{"formula": "Ag2Cr2SiS6", "sg": "C2/m", "case": "(010) surface, 15.4 Å film", "xc": "HSE12", "remark": "not the ground state", "computed electronic band gap [eV]": 2.02}
{"formula": "AuMn₃Ta₂", "sg": "P6₃/mmc", "xc": "MACE-MPA-0 (machine-learned potential)", "volume [Å³ per atom]": 14.3}
{"formula": "La3YNi8", "sg": "Cm", "case": "neutral Ni vacancy (site 1 of 4), 36-atom cell, from the pure elements", "xc": "PET-OMat-S (machine-learned potential)", "E_form [eV]": 1.62}
{"formula": "Sr2Hf3S8", "sg": "C2/m", "xc": "HSE06", "computed maximum bandgap in the neighbourhood of the Fermi energy [eV]": 2.644, "computed HOMO-LUMO gap [eV]": 2.644}